DFT results

NbW3 [Cmmm]
functional: PBE
density of states within about 0.2 eV of the Fermi level: 0.407 states/eV per atom